Tc on Al's site in wurtzite AlN [P63mc] (charge +2, spin 1, about C3v symmetry, nucleus: Al with 4 N at 1.86 to 1.96 Å, 3.18 Å from the atom with the most spin, mean of 6 alike) was studied in DD-PBE0 on HSE06 geometries, where its e²qQ/h of ²⁷Al equals 8.11 MHz and its ∫(ρ↑ − ρ↓) dV over the atom's Voronoi cell equals 0.010 electrons.
The Hf(Al)-La(Al) associate in α-Al2O3 [R-3c, rhombohedral] (charge +2, spin 1/2, about C1 symmetry, nucleus: Al with 6 O at 1.77 to 2.23 Å, 2.23 Å from the atom with the most spin) was studied in DD-PBE0 on HSE06 geometries, where its e²qQ/h of ²⁷Al equals -8.28 MHz and its ∫(ρ↑ − ρ↓) dV over the atom's Voronoi cell equals -0.007 electrons.